Calculated properties

[DFT-PBE] Nb5CN4 (R-3m): electronic DOS in a window of about ±0.2 eV centered on the Fermi energy = 0.485 states/eV per atom